* m-hafnium oxide, Cu-In pair (Cu_{i}–In_{Hf}), charge -1, spin 1/2, about C1 symmetry, nucleus: Hf with 7 O at 2.04 to 2.28 Å, 4.36 Å from the atom with the most spin: HSE (remark: hardly checked against measurements for such a metal; this charge is never the stable one; the orbital term is left out, and may be large; the isotropic part lacks core polarization) isotropic component of the ¹⁷⁷Hf hyperfine tensor 39.5 MHz, ¹⁷⁷Hf dipolar HFC A_dip (A∥ = A_iso + 2A_dip) 1.15 MHz